Calculated properties

Q: What does DFT (PBEsol) give for HfZr2TiO8 (C222)?
A: The calculated electronic band gap is 2.99 eV.

Task: estimate the MACE-MPA-0 (machine-learned potential) result for Pb2TiSnO6 (R3m).
Answer: mean atomic volume 13.5 Å³/atom

Task: estimate the DFT (PBE) result for AgAl (Pmmn) (under -1.2% of biaxial strain in the (010) plane).
Answer: a 3.062 angstrom, b 3.981 angstrom and unit cell dimension c 5.463 angstrom

Task: estimate the DFT (PBEsol) result for neutral P on the In site (P_In) in InBP2 (R3m) (28-atom supercell).
Answer: mean density of states in a window of roughly ±0.4 eV centred on E_F 0.073 states/eV per atom